Sr<sub>2</sub>ZrTiO<sub>6</sub> [Fm-3m] (under biaxial strain of +1% in the (111) plane) was studied in revPBE, where its theoretical minimum vertical band gap equals 2.333 eV.

In<sub>2</sub>PAs [P-4m2] (under biaxial strain of +3% in the (001) plane) was studied in LAK, where its theoretical minimum vertical band gap equals 0.433 eV.

An atomically thin sheet of GaS was studied in PBE, where its theoretical minimum vertical band gap equals 2.498 eV.

Within HSE06, Pb2SnTiO6 [P4mm] (at 12 GPa) is found to have a theoretical minimum vertical band gap of 3.096 eV.